Computed values

| Crystal | Space group | Functional | Result |
|---|---|---|---|
| orthorhombic Rb$_2$VO(P$_2$O$_7$) | P2$_1$2$_1$2$_1$, #19 | r2SCAN+U | theoretical min. direct gap 2.68 eV |
| orthorhombic CsNaP$_3$ | Fmmm, #69 | DFT-HSE06 | theoretical min. direct gap 1.13 eV; theoretical band-gap energy (incl. SOC) 0.57 eV |
| orthorhombic KNaAg$_2$I$_4$ | I222, #23 | r2SCAN+rVV10 | theoretical min. direct gap 2.78 eV; theoretical band-gap energy (incl. SOC) 1.90 eV |
| monoclinic CsH$_2$Br$_3$ | C2/c, #15 | r2SCAN+rVV10 | theoretical min. direct gap 5.09 eV |
| La5V2O12 | C2 | DFT-HSE06 | theoretical min. direct gap 2.98 eV |
| rhombohedral BaRu(BO$_3$)$_2$ | R$\bar{3}$c, #167 | DFT-HSE06 | theoretical min. direct gap 2.10 eV |
| Na3BaSr2BiAs2 | Amm2 | DFT-HSE06 | theoretical min. direct gap 1.16 eV; theoretical band-gap energy (incl. SOC) 0.89 eV; theoretical minimum direct band gap with spin-orbit coupling 0.89 eV |
| tetragonal Rb$_2$OsCl$_6$ | I4/mmm, #139 | DFT-HSE06 | theoretical min. direct gap 1.57 eV |